Calculated properties

## InSiS3 (space group C2/m)
HSE06+D3 results
remark: doubtful: it relaxed to a cell whose proportions differ from the given one's by over 8%
calculated E_gap: 2.16 eV

## tetragonal SiS2, gold-on-silicon substitution (Au_Si), 1/8 substitution
HSE results
calculated largest spacing between adjacent energy levels near the Fermi level: 2.435 eV
calculated energy separation between the highest filled and lowest empty states: 0.000 eV
M_tot per cell: 1 Bohr magnetons
maximum atom-resolved spin moment: 0.118 Bohr magnetons

## monoclinic Pd3Au7 (space group C2/m)
r2SCAN+SOC results
N(E) within ~0.4 eV of EF: 0.376 states/eV per atom

## Cd3ZnS3Te (space group P3m1), neutral Zn-on-Te antisite, 32-atom cell, from the pure elements
optB88-vdW results
remark: doubtful: it includes the strain energy of another functional's geometry
formation energy: 1.67 eV

## orthorhombic TaW2Mo (space group Immm), neutral vacancy on the tantalum sublattice (V_Ta), 36-atom supercell, elemental reference states
r²SCAN results
formation energy: 4.85 eV

## trigonal AlPSiS (space group P3m1), 2D form, 1-layer slab
HSE06+D3 results
calculated E_gap: 2.68 eV

## trigonal Zr3S4Se2 (space group P-3m1)
HSE06+D3(BJ) results
calculated largest spacing between adjacent energy levels near the Fermi level: 1.106 eV
calculated energy separation between the highest filled and lowest empty states: 1.106 eV

## tetragonal MgCu5O8 (space group I-4m2), gold-on-copper substitution (Au_Cu) (4-fold site), 1/10 substitution
PET-OMat-S (machine-learned potential) results
remark: not the ground state
substitution energy E_sub: 2.06 eV

## cubic Cr6AlP (space group Pm-3), neutral vacancy on the aluminum sublattice (V_Al), 32-atom supercell, elemental reference states
LAK results
remark: doubtful: it includes the strain energy of another functional's geometry
formation energy: 2.76 eV

## W6Nb5MoPt4 (space group I-42m)
PET-OMAD-S (machine-learned potential) results
remark: doubtful: it relaxed to a cell whose proportions differ from the given one's by over 8%
volume: 16.0 Å³/atom

## orthorhombic Ti5Ge3 (space group Fmmm), neutral interstitial hydrogen (H_i), 32-atom cell, Ti-rich growth conditions
MS-PBEl results
remark: doubtful: it includes the strain energy of another functional's geometry
formation energy: -0.92 eV

## monoclinic BaTiS4(001) surface (space group C2/c), thickness t = 11.1 Å
HSE results
calculated E_gap: 2.15 eV

## orthorhombic Nb2V3Ru (space group Cmmm)
r²SCAN results
formation energy per atom: -0.16 eV per atom

## orthorhombic LaZn5Ga2(100) surface (space group Immm), thickness t = 10.1 Å
MACE-MPA-0 (machine-learned potential) results
surface energy γ: 0.94 J/m^2

## K2MnH6 (space group Fm-3m), Bi substituting for Mn, 1 in 4
rVV10 results
maximum atom-resolved spin moment: 3.019 Bohr magnetons

## V3Ga2, (100) surface slab, with a thickness of about 10 Å
LDA results
work function φ: 4.63 eV

## monoclinic MgPd2Ag6(100) surface (space group C2/m), thickness t = 11.5 Å
SOGGA results
remark: doubtful
N(E) within ~0.2 eV of EF: 0.345 states/eV per atom

## tetragonal In3PAs2(100) surface (space group I-4m2), thickness t = 6.4 Å
GGA-PBEsol results
electron affinity: 4.62 eV

## orthorhombic PdAg2 (space group Pnma)
MACE-MPA-0 (machine-learned potential) results
volume: 17.4 Å³/atom

## cooperite (PtS), magnesium-on-platinum substitution (Mg_Pt), doped with 25% magnesium
GGA-PBEsol results
calculated largest spacing between adjacent energy levels near the Fermi level: 0.289 eV
calculated energy separation between the highest filled and lowest empty states: 0.289 eV
experiment: undoped PtS (P42/mmc): band gap = 0.64 eV (thermal gap)

## TaNbNi (space group Fmmm), (110) surface, 8.4 Å film
r²SCAN results
N(E) within ~0.2 eV of EF: 0.968 states/eV per atom

## orthorhombic Hf3Pd2NiGaAl2(010) surface (space group Amm2), thickness t = 12.2 Å
GGA-PBEsol results
work function φ: 4.14 eV

## rhodochrosite (MnCO3) (space group R-3c)
LDA+U results
maximum atom-resolved spin moment: 4.506 Bohr magnetons
experiment: ordered moment = 5 μB (calcite, for Mn)

## cubic Cr (space group Pm-3n), substitutional magnesium dopant (Mg_Cr) (14-fold site), 1/32 substitution
HSE results
substitution energy E_sub: 2.83 eV